In the lab, unstrained HfS3 (ZrSe3 type, P21/m) shows an optical gap of 2.8 eV (optical absorption).
Task: estimate the GW (G0W0 from PBE) result for hafnium trisulfide (P21/m, No. 11) (+3% (001) biaxial strain).
Answer: calculated band gap 2.07 eV